First-principles data

[HSE06] amorphous Hf₃₃.₃₃O₆₆.₆₇, point defect Cuᵢ, mean across sites (remark: this method failed its lab check; a learned potential made the glass): effective correlation energy U (charge +2) = 1.63 eV, effective correlation energy U (charge +1) = 2.80 eV, effective correlation energy U (charge 0) = -0.73 eV